{"formula": "Zr2GeTe", "sg": "R3m", "xc": "r2SCAN", "spectral width of the hyperbolic region [eV]": 0.00, "C*_ab": 2, "lightness L*": 74, "a* (CIE 1976 L*a*b*)": -1, "CIELAB b*": 2, "solar absorptance of a flat surface [%]": 50}
{"formula": "PrIr3Al2", "sg": "P6/mmm", "xc": "r2SCAN", "spectral width of the hyperbolic region [eV]": 0.00, "C*_ab": 3, "lightness L*": 82, "a* (CIE 1976 L*a*b*)": -2, "CIELAB b*": 2, "smallest principal plasma frequency ħω_p [eV]": 3.39}
{"formula": "Sm2MgGe2", "sg": "P4/mbm", "xc": "r2SCAN", "spectral width of the hyperbolic region [eV]": 0.00, "C*_ab": 1, "lightness L*": 74, "a* (CIE 1976 L*a*b*)": -1, "CIELAB b*": 0.0, "smallest principal plasma frequency ħω_p [eV]": 2.25}
{"formula": "Ti2SnN", "sg": "P6_3/mmc", "xc": "r2SCAN", "spectral width of the hyperbolic region [eV]": 0.00, "C*_ab": 7, "lightness L*": 78, "a* (CIE 1976 L*a*b*)": -3, "CIELAB b*": 6, "smallest principal plasma frequency ħω_p [eV]": 3.26}
{"formula": "FeSiB", "sg": "C2/m", "xc": "r2SCAN", "spectral width of the hyperbolic region [eV]": 0.00, "C*_ab": 2, "lightness L*": 75.8, "a* (CIE 1976 L*a*b*)": 0.00, "CIELAB b*": 1, "smallest principal plasma frequency ħω_p [eV]": 0.78}
{"formula": "BaPdGe2", "sg": "Pmmn", "xc": "r2SCAN", "spectral width of the hyperbolic region [eV]": 0.60, "C*_ab": 1, "lightness L*": 70, "a* (CIE 1976 L*a*b*)": 0.00, "CIELAB b*": 1, "smallest principal plasma frequency ħω_p [eV]": 1.24}
{"formula": "Fe7Ni5", "sg": "P4/mmm", "xc": "r2SCAN", "spectral width of the hyperbolic region [eV]": 0.00, "C*_ab": 4, "lightness L*": 83, "a* (CIE 1976 L*a*b*)": -2, "CIELAB b*": 4, "smallest principal plasma frequency ħω_p [eV]": 6.07}
{"formula": "Zr2NbGe2", "sg": "P4/mbm", "xc": "r2SCAN", "spectral width of the hyperbolic region [eV]": 0.00, "C*_ab": 3, "lightness L*": 73, "a* (CIE 1976 L*a*b*)": 3, "CIELAB b*": 1, "smallest principal plasma frequency ħω_p [eV]": 3.26}
{"formula": "Hf2Hg", "sg": "I4/mmm", "xc": "r2SCAN", "spectral width of the hyperbolic region [eV]": 0.00, "C*_ab": 4, "lightness L*": 75, "a* (CIE 1976 L*a*b*)": 1, "CIELAB b*": -4, "smallest principal plasma frequency ħω_p [eV]": 3.09}
{"formula": "Sc6S5", "sg": "C2/m", "xc": "r2SCAN", "spectral width of the hyperbolic region [eV]": 0.00, "C*_ab": 10, "lightness L*": 83, "a* (CIE 1976 L*a*b*)": 3, "CIELAB b*": 9, "smallest principal plasma frequency ħω_p [eV]": 2.40}
{"formula": "Er2Mo2C3", "sg": "C2/m", "xc": "r2SCAN", "spectral width of the hyperbolic region [eV]": 0.00, "C*_ab": 8, "lightness L*": 73.2, "a* (CIE 1976 L*a*b*)": -1, "CIELAB b*": 8, "smallest principal plasma frequency ħω_p [eV]": 2.41}
{"formula": "Tm2Ta3Si4", "sg": "P2_1/c", "xc": "r2SCAN", "spectral width of the hyperbolic region [eV]": 0.00, "C*_ab": 3, "lightness L*": 74.2, "a* (CIE 1976 L*a*b*)": 1, "CIELAB b*": 2, "smallest principal plasma frequency ħω_p [eV]": 2.41}
{"formula": "Sc3S4", "sg": "R3m", "xc": "r2SCAN", "spectral width of the hyperbolic region [eV]": 0.53, "C*_ab": 10, "lightness L*": 53, "a* (CIE 1976 L*a*b*)": -6, "CIELAB b*": -8, "smallest principal plasma frequency ħω_p [eV]": 0.19}
{"formula": "Fe3Co7", "sg": "P4/mmm", "xc": "r2SCAN", "spectral width of the hyperbolic region [eV]": 0.00, "C*_ab": 4, "lightness L*": 76, "a* (CIE 1976 L*a*b*)": 2, "CIELAB b*": -3, "smallest principal plasma frequency ħω_p [eV]": 6.72}
{"formula": "FeSn2", "sg": "I4/mcm", "xc": "r2SCAN", "spectral width of the hyperbolic region [eV]": 0.00, "C*_ab": 3, "lightness L*": 83.8, "a* (CIE 1976 L*a*b*)": 1, "CIELAB b*": -3, "smallest principal plasma frequency ħω_p [eV]": 2.57}
{"formula": "BaSn2Bi", "sg": "P4/mmm", "xc": "r2SCAN+rVV10", "spectral width of the hyperbolic region [eV]": 0.00, "C*_ab": 4, "lightness L*": 90, "a* (CIE 1976 L*a*b*)": -1, "CIELAB b*": 4, "smallest principal plasma frequency ħω_p [eV]": 6.02}